First-principles data

r2SCAN+rVV10 with HSE06 band edges run on cubic RbBr (100) deposited on tetragonal Sr4As2O (001) finished: hole barrier from RbBr into Sr4As2O = -3.38 eV, electron barrier from Sr4As2O into RbBr = 0.234 eV
r2SCAN+rVV10 with HSE06 band edges run on cubic NaF (100) deposited on cubic CaO (100) finished: hole barrier from NaF into CaO = -3.53 eV, electron barrier from CaO into NaF = -0.00542 eV
r2SCAN+rVV10 with HSE06 band edges run on TiO2 (112) [I41/amd] deposited on scheelite CaWO4 (001) finished: hole barrier from TiO2 into CaWO4 = 0.859 eV, electron barrier from CaWO4 into TiO2 = -1.13 eV
r2SCAN+rVV10 with HSE06 band edges run on cubic BaF2 (111) deposited on hexagonal CdS (0001)A, coincidence cell 2 finished: hole barrier from BaF2 into CdS = -4.16 eV, electron barrier from CdS into BaF2 = 2.49 eV
r2SCAN+rVV10 with HSE06 band edges run on Pmc21 AlGaN2(010) [wurtzite (10-10)] on 4H SiC(10-10) finished: hole barrier from AlGaN2 into SiC = -1.13 eV, electron barrier from SiC into AlGaN2 = 0.116 eV
r2SCAN+rVV10 with HSE06 band edges run on P31c Si3N4(10-10) on Fm-3m K2Se(110) finished: hole barrier from Si3N4 into K2Se = 0.522 eV, electron barrier from K2Se into Si3N4 = 3.70 eV
r2SCAN+rVV10 with HSE06 band edges run on R-3 MnTiO3(01-12) on P3221 SiO2(10-10) finished: hole barrier from MnTiO3 into SiO2 = 2.63 eV, electron barrier from SiO2 into MnTiO3 = -1.87 eV
r2SCAN+rVV10 with HSE06 band edges run on trigonal HfSe2 (0001) deposited on monoclinic Ta2O5 (110) finished: hole barrier from HfSe2 into Ta2O5 = 0.859 eV, electron barrier from Ta2O5 into HfSe2 = -2.83 eV